First-principles data

With N12, we obtain for NbNi9Si2 (P4/mmm) a density of states within about 0.4 eV of the Fermi level of 0.519 states/eV per atom. With HISS, we obtain for ZrTaSe4 (No. 164) a density of states within about 0.4 eV of the Fermi level of 0.285 states/eV per atom.